First-principles data

Calculations on MgCdZnO3 in P3m1 with PBEsol0 yield a calculated minimum vertical band gap of 2.611 eV. With DFT-PBEsol, we obtain for NaZnP in P4/nmm, #129 a lowest q = 0 optical phonon frequency ν_opt (minus sign if imaginary) of 109.5 cm-1, a κ_l,avg (300 K) of 3.244 W/mK, a κ_ph(300 K) perpendicular to the c axis of 3.778 W/mK, a lattice thermal conductivity parallel to c (300 K) of 2.177 W/mK and an average κ_L at room temperature (isotopically pure) of 3.277 W/mK.